Computed values

formula	system	functional	remark	result
α-cristobalite SiO2(101) slab with single (Q3) silanols at a coverage of 4.9 nm⁻²	C atom (in a molecule with no bond to the surface; bonded to 3 H and N; one of 6 alike) of intact adsorbed ZrCp(NMe2)3, surface coverage 0.61 nm⁻²	HSE06 ΔSCF on r2SCAN+rVV10 geometries	not checked against measurements; at best metastable, as a reacted form is lower	C 1s core-level shift (CLS) referenced to C with 3 H and one N as bonded neighbors in an isolated ZrCp(NMe2)3 molecule 0.08 eV
hydroxylated monoclinic HfO2(-111) surface (2.3 terminal OH/nm², 2.3 bridging OH/nm²)	C atom (in C5H5Co; bonded to H, 2 C and Co; one of 5 alike) of the adsorbed product of the step O-H* + CoCp2 → O-Co(C5H5)* + CpH, surface coverage 0.76 nm⁻²	r2SCAN ΔSCF on r2SCAN+rVV10 geometries	not checked against measurements; the product may have lower forms; less sure, as electrons probably drifted into a level that the hole pulls down; functionals disagree widely	C 1s XPS peak shift in binding energy, referenced to C with 4 bonded H neighbours in CH4 vapour -1.54 eV; screening contribution to the C 1s binding energy shift with respect to C bound to 4 H atoms in gaseous CH4 -2.77 eV